DFT results

At the r²SCAN level, Cu₂BeGeS₄ (space group I4̄) (elements: Cu and Ge) shows an energy of the cheapest swap of Cu and Ge of 2.83 eV.